Simulation summary

## ZrCo2BSi (I4mm, #107), Ga dopant on a B site, substituted fraction x = 1/5
GAM results
remark: doubtful: it includes the strain energy of another functional's geometry
substitutional energy: 1.54 eV